- gas-phase reactant complex of NiCl₂ + (CH₃)₂NNH₂ -> Ni(CH₃N(CH₃)NH)Cl + HCl (protolysis), triplet: ωB97X-D3(BJ) length of the Ni–Cl bond that is cleaved in the reaction 2.19 angstrom, Mayer bond order of the Ni–Cl bond broken in the reaction 0.83, length of the H–N bond that is cleaved in the reaction 1.01 angstrom, Mayer bond order of the H–N bond broken in the reaction 0.96, r(Ni–N) for the bond made in the reaction 2.05 angstrom, Ni-N MBO (bond formed on reaction) 0.75